Within r²SCAN, BiZn2VO6 (bismuth zinc vanadium oxide) [P-1, No. 2] is found to have a high-frequency dielectric constant of 4.60, a lowest optical phonon frequency ω_opt(Γ) of 65 cm⁻¹ and a frequency of the highest optical mode at the Γ point (LO–TO splitting included) of 916 cm⁻¹. Within r2SCAN+U, the (03-32) surface of MnSb2O6 [P321] is found to have a surface energy σ of 1.30 J/m2.